Computed values

| compound | space group | case | method | remark | result |
|---|---|---|---|---|---|
| SrAg6As2 | P4/mmm | neutral As vacancy, 36-atom cell | r²SCAN+SOC | - | D(E) averaged from about 0.4 eV below to about 0.4 eV above EF 0.278 states/eV per atom |
| TaW₂MoP₄ | P-6m2, #187 | P-site Cl (next to 3 Ta and 3 W), 1 in 16 | HSE06 hybrid DFT | - | substitutional energy 3.63 eV |
| MnRuRhGe | F-43m | - | AM05 | - | D(E) averaged from about 0.4 eV below to about 0.4 eV above EF 0.551 states/eV per atom; spin polarisation near the Fermi level 85.00 %; maximum site-projected spin moment 3.318 μ_B |
| Y6NiIn2 | P-62m | Lu substituting for Y (14-fold site), 1 in 18 | r2SCAN meta-GGA | - | D(E) averaged from about 0.4 eV below to about 0.4 eV above EF 1.206 states/eV per atom |
| Cs₂AuBr₇ | I4/mmm, #139 | - | PET-OMAD-S+D3(BJ) (machine-learned potential) | - | bulk modulus K 18 GPa |
| TiNb₂Ru₃(110) slab | P4/mmm, #123 | 4.3 Å film | HSE06 hybrid DFT | - | WF 4.42 eV |
| FeCo₅Ga₂ | I4/mmm, #139 | Ga-site Al, 1 in 8 | r²SCAN+rVV10 | - | D(E) averaged from about 0.4 eV below to about 0.4 eV above EF 0.597 states/eV per atom; spin polarisation near the Fermi level -47.22 %; total spin magnetic moment of the cell 43.6 μ_B; maximum site-projected spin moment 3.072 μ_B |
| Fe₁₂B₅Si | Immm, #71 | neutral B antisite on the Fe site (14-fold site), 36-atom cell | DFT (PBEsol) | - | D(E) averaged from about 0.4 eV below to about 0.4 eV above EF 1.014 states/eV per atom; spin polarisation near the Fermi level -1.71 %; total spin magnetic moment of the cell 5.9 μ_B; maximum site-projected spin moment 0.924 μ_B |
| TaRu₂Fe(110) slab | Fm-3m, #225 | 6.5 Å film | vdW-DF2 | - | D(E) averaged from about 0.2 eV below to about 0.2 eV above EF 1.095 states/eV per atom; spin polarisation near the Fermi level -15.00 %; maximum site-projected spin moment 2.990 μ_B |
| Y3Ni2CuAl3 | P-62m | (10-10) surface, 12.1 Å film | r2SCAN meta-GGA | - | D(E) averaged from about 0.2 eV below to about 0.2 eV above EF 0.725 states/eV per atom |
| KAuBr₆ | P-1, #2 | K-site Cs, 1 in 4 | vdW-DF | doubtful: it includes the strain energy of another functional's geometry | substitutional energy -0.40 eV |
| RbAg₃Se₂ | P-3m1, #164 | - | HSE06 hybrid DFT | - | G_VRH 5.69 GPa; Hill-averaged Young's modulus 14.35 GPa; single-crystal elastic constant C11 23.87 GPa; single-crystal elastic constant C12 9.86 GPa; single-crystal elastic constant C13 6.40 GPa; single-crystal elastic constant C33 9.19 GPa |
| ZrTi₅C₆ | C2/m, #12 | - | DFT (PBEsol) | - | average volume per atom 10.4 Å³ per atom |
| La₃CoAl₃Sn₂ | P31m, #157 | neutral Sn antisite on the Al site, 27-atom cell, from the pure elements | DFT (PBEsol) | - | E_f -0.18 eV |
| L12 SnNi3 | Pm-3m | - | PBEsol+SOC | - | D(E) averaged from about 0.4 eV below to about 0.4 eV above EF 0.864 states/eV per atom |
| NbOBrI2 | C2/m | - | r²SCAN+rVV10 | - | lattice parameter a 14.07 angstrom; lattice constant b 3.847 angstrom; lattice parameter c 12.17 angstrom |
| MgScZnIn | F-43m, #216 | Mg-site Li, 1 in 8 | r²SCAN+SOC | - | D(E) averaged from about 0.4 eV below to about 0.4 eV above EF 0.335 states/eV per atom |
| ordered Hf₀.₁₂₅Ti₀.₈₇₅N | Cmmm, #65 | neutral Ti vacancy (site 3 of 4), 32-atom cell | HSE03 | - | D(E) averaged from about 0.4 eV below to about 0.4 eV above EF 0.299 states/eV per atom |
| Fe₂Pd₅(001) slab | C2/c, #15 | 10.5 Å film | EAM (force field) | - | surface energy σ 1.90 J/m^2 |
| Ca₂Pt₂Pd₂P₃ | I-4m2, #119 | - | optB88-vdW | - | D(E) averaged from about 0.2 eV below to about 0.2 eV above EF 0.417 states/eV per atom |
| ordered LaRh₂Ge₁.₅Si₀.₅ | P-4m2, #115 | - | HSE12s | - | D(E) averaged from about 0.4 eV below to about 0.4 eV above EF 0.467 states/eV per atom |
| SnTeS₄ | P2/m, #10 | 2D form, 1 layer | HSE12s | - | E_vac − E_VBM 6.28 eV |
| YHSe₂ | P2₁/m, #11 | 2D form, 2 layers | N12-SX | - | calculated minimum vertical band gap 3.129 eV |
| RbHgBr3 | C2/m | (001) surface, 20.4 Å film | DFT-LDA | - | electron affinity χ 3.96 eV |
| Sr2Pd3InSn4 | P-4m2 | neutral Sn interstitial, 30-atom cell, from the pure elements | HSE06 hybrid DFT | doubtful: it includes the strain energy of another functional's geometry | E_f 0.94 eV |
| InGaTe₃(010) slab | P2₁/c, #14 | 8.1 Å film | MS1 | - | electron affinity χ 4.20 eV |
| W₂Al | P-3m1, #164 | - | HSE06 hybrid DFT | doubtful: it includes the strain energy of another functional's geometry | heat of formation -0.02 eV per atom |
| Sc2Ni5Cu5 | Pmmm | La substituting for Sc (next to 10 Cu and 8 Ni), 1 in 4 | rev-vdW-DF2 | doubtful: it includes the strain energy of another functional's geometry | substitutional energy -0.26 eV |
| 6H-SiC | - | Si-site Cu (site 1 of 3), 1 in 24 | r2SCAN meta-GGA | - | lattice parameter a 3.082 angstrom; lattice parameter c 15.15 angstrom; average of the 4 shortest interatomic distances from the doping site 2.004 angstrom; ΔV/V (per-atom volumes) 0.564 % |
| Ga₂AlAs₃ | P31m, #157 | - | PET-MAD-S 1.6 (machine-learned potential) | - | heat of formation -0.49 eV per atom |
| Ba₅Ta₄O₁₅ | P-3m1, #164 | - | DFT (PBEsol) | - | heat of formation -3.12 eV per atom |
| CaRhSn₂(001) slab | Cmcm, #63 | 11.2 Å film | DFT-LDA | - | D(E) averaged from about 0.2 eV below to about 0.2 eV above EF 0.518 states/eV per atom |